* Hf6CN2 (space group P42/mnm): r²SCAN average surface energy of the equilibrium crystal shape 2.33 J/m2, largest {hkl} Wulff area fraction 34 %, equilibrium crystal shape (ECS) flatness 1, elongation ratio of the Wulff shape 1.07, particle sphericity from the Wulff construction 0.96, E_form (5 nm NP) -0.863 eV per atom
* Sr2NiGa (space group R3m): RPA on RPBE's orbitals, for r²SCAN's lowest face RPA surface energy 0.36 J/m2
* LaVGe3 (space group P63/mmc): r²SCAN+rVV10 V/N 19.5 Å³/atom
* titanium orthosilicate (TiSiO4) (space group F-43m), In_Ti: the study of a defect (r²SCAN, against HSE06's band edges, with one trapped carrier's self-interaction removed) formation energy of the defect with the Fermi level at mid-gap, under growth conditions that favour it 1.50 eV
* Hf7As4 (space group C2/m): r²SCAN compression modulus 145 GPa
* Sr3EuRhO6 (space group R-3c): r²SCAN ρ 6.42 g/cm3, energy relative to the most stable decomposition products -50 meV atom⁻¹, atomization energy per atom 5.38 eV per atom
* ErBiO3 (space group Ibca): HSE06 (remark: 4f levels left out) calculated bandgap energy 3.22 eV
* LiAgF2 (space group R-3m): r²SCAN elongation ratio of the Wulff shape 2.56, equilibrium crystal shape (ECS) flatness 1, largest {hkl} Wulff area fraction 94.5 %, average surface energy of the equilibrium crystal shape 0.32 J/m2
* Ti2NbGe2 (space group P4/mbm): r²SCAN elongation ratio of the Wulff shape 1, equilibrium crystal shape (ECS) flatness 1.047, largest {hkl} Wulff area fraction 60 %, average surface energy of the equilibrium crystal shape 1.94 J/m2, E_form (5 nm NP) -0.428 eV per atom, particle sphericity from the Wulff construction 0.95
* Zr3PtC (space group Cmcm), (130) surface: r²SCAN+rVV10 E_surf 2.04 J/m2
* In3AlAs4 (space group P-43m): r²SCAN+rVV10 compression modulus 64 GPa
* Ba2DyCu2CoO7 (space group Pmmm): r²SCAN ΔEf -2.16 eV per atom
* Hf5TaGe4 (space group P4/m), (130) surface: r²SCAN work function φ 4.04 eV
* ZrNi4Pd (space group F-43m), (111) surface: r²SCAN (remark: on the Pd side of (111), O next to Ni and Zr, H to Pd) dissociation barrier of adsorbed H2O (r2SCAN) 0.39 eV, r2SCAN saddle-point energy for H2O dissociation -0.318 eV
* Ag4CdGe2S7 (space group Cc), Cu_i: the study of a defect (r²SCAN, against HSE06's band edges) formation energy of the defect with the Fermi level at mid-gap, under growth conditions that favour it 0.71 eV, formation energy of the interstitial with the Fermi level at midgap, referenced to the pure element 0.36 eV
* ordered ZnTe0.75Se0.25 (space group P-43m): DD-r²SCANH with spin-orbit coupling calculated bandgap energy 2.10 eV